Calculated properties

wurtzite-structure GaN containing 4.17 at.% zinc and 2.08 at.% niobium relative to total cations, single-domain, fully relaxed Ga45Zn2NbN48 supercell, one special quasi-random structure; GGA-PBEsol (remark: the same calculation in r2SCAN+rVV10 missed its lab check); piezoelectric modulus d33: 3.0 pm/V; piezoelectric modulus d31: -1.5 pm/V; piezoelectric modulus d15: -3.2 pm/V; piezoelectric strain coefficient d33,f of a laterally clamped film, along c: 2.16 pm/V
polar Pca2₁ phase of HfO2 with 9.38 cat.% Ti, 0 GPa, Hf29Ti3O64 quasirandom supercell, single configuration, single domain, 1-axis on the long axis, 3-axis on the polarization vector as defined from cubic fluorite; r²SCAN (remark: not checked against measurements); piezoelectric modulus d33: -3.1 pm/V; piezoelectric modulus d31: -13.2 pm/V; piezoelectric modulus d32: -2.3 pm/V; piezoelectric modulus d15: -8.6 pm/V; piezoelectric modulus d24: 4.9 pm/V; piezoelectric strain coefficient d33,f of a laterally clamped film, along c: -5.58 pm/V
wurtzite-structure GaN containing 12.5 at.% zinc and 12.5 at.% silicon relative to total cations, single-domain, fully relaxed Ga36Zn6Si6N48 supercell, one special quasi-random structure; HSE06 (remark: the same calculation in r2SCAN+rVV10 missed its lab check); piezoelectric modulus d33: 2.5 pm/V; piezoelectric modulus d31: -1.3 pm/V; piezoelectric modulus d15: -2.9 pm/V; piezoelectric strain coefficient d33,f of a laterally clamped film, along c: 1.80 pm/V
wurtzite GaN with Sc on 33.3% of the cation sites, with the dopants filling whole columns along c, stress-free, Ga32Sc16N48 cell, single domain; GGA-PBEsol (remark: the same calculation in r2SCAN+rVV10 missed its lab check); piezoelectric modulus d33: 10.8 pm/V; piezoelectric modulus d31: -4.3 pm/V; piezoelectric modulus d15: -3.8 pm/V; piezoelectric strain coefficient d33,f of a laterally clamped film, along c: 6.50 pm/V
wurtzite GaN with Ca on 25% of the cation sites and Ge on 25% of the cation sites, stress-free, one quasi-random Ga24Ca12Ge12N48 cell, single domain; LDA (remark: the same calculation in r2SCAN+rVV10 missed its lab check); piezoelectric modulus d33: 8.2 pm/V; piezoelectric modulus d31: -3.8 pm/V; piezoelectric modulus d15: -4.2 pm/V; piezoelectric strain coefficient d33,f of a laterally clamped film, along c: 4.87 pm/V
polar Pca2₁ phase of Hf0.5Zr0.5O2 with 6.25 cat.% Y and F on 3.12% of anion sites, 0 GPa, Hf15Zr15Y2O62F2 quasirandom supercell, single configuration, single domain, 1-axis on the long axis, 3-axis on the polarization vector as defined from cubic fluorite; r²SCAN+rVV10 (remark: not checked against measurements); piezoelectric modulus d33: -2.4 pm/V; piezoelectric modulus d31: -2.3 pm/V; piezoelectric modulus d32: -2.4 pm/V; piezoelectric modulus d15: -2.6 pm/V; piezoelectric modulus d24: 7.4 pm/V; piezoelectric strain coefficient d33,f of a laterally clamped film, along c: -3.86 pm/V
silicon-doped wurtzite ZnO (4.17% of the cation sites) with 4.17% compensating cation vacancies, single-domain, fully relaxed Zn44Si2O48 supercell, one special quasi-random structure; GGA-PBEsol (remark: the same calculation in r2SCAN+rVV10 missed its lab check); piezoelectric modulus d33: 11.7 pm/V; piezoelectric modulus d31: -6.0 pm/V; piezoelectric modulus d15: -13.5 pm/V; piezoelectric strain coefficient d33,f of a laterally clamped film, along c: 6.04 pm/V
wurtzite-structure AlN containing 4.17 at.% calcium and 4.17 at.% hafnium relative to total cations, single-domain, fully relaxed Al44Ca2Hf2N48 supercell, one special quasi-random structure; r²SCAN+rVV10 (remark: this method missed its lab check); piezoelectric modulus d33: 7.3 pm/V; piezoelectric modulus d31: -2.9 pm/V; piezoelectric modulus d15: -2.9 pm/V; piezoelectric strain coefficient d33,f of a laterally clamped film, along c: 5.26 pm/V
wurtzite-type GaN with ytterbium substituted on 25% of the cation sites, single-domain, fully relaxed Ga36Yb12N48 supercell, one special quasi-random structure; r²SCAN+rVV10 (remark: this method missed its lab check); piezoelectric modulus d33: 10.5 pm/V; piezoelectric modulus d31: -4.5 pm/V; piezoelectric modulus d15: -4.2 pm/V; piezoelectric strain coefficient d33,f of a laterally clamped film, along c: 6.31 pm/V
wurtzite AlN with 6.25% Mg on the cation sublattice compensated by V_N on 2.08% of N sites, single-domain, fully relaxed Al45Mg3N47 supercell, one special quasi-random structure; GGA-PBEsol (remark: the same calculation in r2SCAN+rVV10 missed its lab check); piezoelectric modulus d33: 7.5 pm/V; piezoelectric modulus d31: -2.9 pm/V; piezoelectric modulus d15: -3.5 pm/V; piezoelectric strain coefficient d33,f of a laterally clamped film, along c: 5.51 pm/V
wurtzite AlN with Sc on 41.7% of the cation sites, with the dopants filling adjacent basal planes in turn, stress-free, Al28Sc20N48 cell, single domain; r²SCAN; piezoelectric modulus d33: 11.9 pm/V; piezoelectric modulus d31: -4.9 pm/V; piezoelectric modulus d15: -4.4 pm/V; piezoelectric strain coefficient d33,f of a laterally clamped film, along c: 6.81 pm/V
wurtzite AlN with Sr on 4.17% of the cation sites and Sn on 4.17% of the cation sites, stress-free, one quasi-random Al44Sr2Sn2N48 cell, single domain; r²SCAN+rVV10 (remark: this method missed its lab check); piezoelectric modulus d33: 6.0 pm/V; piezoelectric modulus d31: -2.4 pm/V; piezoelectric modulus d15: -3.5 pm/V; piezoelectric strain coefficient d33,f of a laterally clamped film, along c: 4.50 pm/V
Pca21-phase ZrO2 with Ge on 6.25% of cation sites, the Ge dopants taking adjacent cation planes normal to the polar phase's c axis in succession, 0 GPa, relaxed Zr30Ge2O64 supercell, single domain, 1-axis on the long axis, 3-axis on the polarization vector as defined from cubic fluorite; HSE06 (remark: not checked against measurements; uncertain, as one strain is very soft); piezoelectric modulus d33: -1.1 pm/V; piezoelectric modulus d31: -5.9 pm/V; piezoelectric modulus d32: -4.6 pm/V; piezoelectric modulus d15: -19.2 pm/V; piezoelectric modulus d24: 9.9 pm/V
polar Pca2₁ phase of ZrO2 with 3.12 cat.% Si, 0 GPa, Zr31SiO64 quasirandom supercell, single configuration, single domain, 1-axis on the long axis, 3-axis on the polarization vector as defined from cubic fluorite; HSE06 (remark: not checked against measurements); piezoelectric modulus d33: -2.1 pm/V; piezoelectric modulus d31: -6.2 pm/V; piezoelectric modulus d32: -2.3 pm/V; piezoelectric modulus d15: -7.9 pm/V; piezoelectric modulus d24: 9.1 pm/V; piezoelectric strain coefficient d33,f of a laterally clamped film, along c: -4.16 pm/V
wurtzite-structure AlN containing 4.17 at.% calcium and 2.08 at.% tantalum relative to total cations, single-domain, fully relaxed Al45Ca2TaN48 supercell, one special quasi-random structure; r²SCAN (remark: the same calculation in r2SCAN+rVV10 missed its lab check); piezoelectric modulus d33: 6.2 pm/V; piezoelectric modulus d31: -2.5 pm/V; piezoelectric modulus d15: -2.8 pm/V; piezoelectric strain coefficient d33,f of a laterally clamped film, along c: 4.58 pm/V
polar orthorhombic (Pca21) ZrO2 with Mo on 6.25% of the cation sites and compensating vacancies on 3.12% of the cation sites, stress-free, one quasi-random Zr29Mo2O64 cell, single domain, axis 1 the long one and 3 along the polarization as counted from fluorite; r²SCAN (remark: not checked against measurements); piezoelectric modulus d33: -2.6 pm/V; piezoelectric modulus d31: -11.1 pm/V; piezoelectric modulus d32: -5.1 pm/V; piezoelectric modulus d15: -7.0 pm/V; piezoelectric modulus d24: 6.5 pm/V; piezoelectric strain coefficient d33,f of a laterally clamped film, along c: -6.45 pm/V